DFT results

Formula  Symmetry  Case  Theory  Remark  Quadrupole coupling eQVzz/h of ¹¹⁵In [MHz]  Net spin on the atom (in its Voronoi cell) [electrons]
bixbyite In2O3  Ia-3  Sn on In's site next to interstitial O, charge 0, spin 1/2, on the In site with 6 O at a mean 2.19 Å, about C1 symmetry, nucleus: In with 6 O at 2.13 to 2.31 Å, 3.17 Å from the atom with the most spin  r²SCAN on HSE06 geometries  this charge is never the stable one  193  -0.003
IGZO (InGaZnO4)  P2/m  Sn_{In}–Va_{In} pair, Ga and Zn ordered in rows, charge -1, spin 1/2, on the In site with 6 O at a mean 2.19 Å and the In site with 6 O at a mean 2.19 Å, about C1 symmetry, nucleus: In with 6 O at 2.11 to 2.27 Å, 3.98 Å from the atom with the most spin  PBEsol on HSE06 geometries  -  -140  0.000
β-gallium oxide  C2/m  In_{Ga}–Zn_{Ga} pair, charge 0, spin 1/2, on the Ga site with 4 O at a mean 1.84 Å and the Ga site with 6 O at a mean 2.00 Å, about Cs symmetry, nucleus: In with 6 O at 2.07 to 2.20 Å, part of the defect, 3.7 Å from the atom with the most spin  PBEsol on HSE06 geometries  -  116  0.000
baddeleyite-type hafnium oxide  -  In_{Hf}–Nb_{Hf} pair, charge +1, spin 1/2, about C1 symmetry, nucleus: In with 7 O at 2.09 to 2.34 Å, part of the defect, 2.21 Å from the atom with the most spin  PBEsol on HSE06 geometries  -  98.5  -0.003